DFT results

Crystal; Space group; Case; experiment; Theory; Ionization potential [eV]
cobaltous chloride (CoCl₂); P-3m1, #164; 2D sheet, 3 layers; -; HSEsol; 8.0
silicon(IV) oxide (SiO₂); Pna2₁, #33; (100) surface plane, 10.2 Å film; SiO2 (amorphous): ionisation energy 9.4 eV; PBEsol; 6.9